DFT results

crystal	space group	case	functional	volume [Å3/atom]
Ga2Ca5P4	Cmce	at a pressure of 6 GPa	DFT-r2SCAN	23.9
FeCoMn	Pnma	+2% uniaxial strain along [010]	DFT-HSE06	9.9
MnRuLaSi2	I-4m2	-	MACE-MPA-0 (machine-learned potential)	17.7
Cu6Ge	R-3m	-	SG4	11.9
Al2Cu2SSe3	P1	-	DFT-PBEsol	20.4
Li2HgGeS2Se2	Fmm2	+2% biaxial strain in the (001) plane	DFT-r2SCAN	23.2
YSc2Se	R3m	-	MS1	25.8
Cs2TlCrF6	Fm-3m	-	HSEsol	18.8